Simulation summary

| Crystal | Space group | Functional | Result |
|---|---|---|---|
| MnNpTiO6 | P-31c | r2SCAN+U | valence-band hole effective mass within the ab plane 5.9 mₑ; hole effective mass along c 4.5 mₑ |
| Sn4TeS3 | Pmn21 | r2SCAN+rVV10 | hole effective mass along c 0.10 mₑ; mh* (∥ b) 0.52 mₑ; a-axis hole effective mass 2.0 mₑ |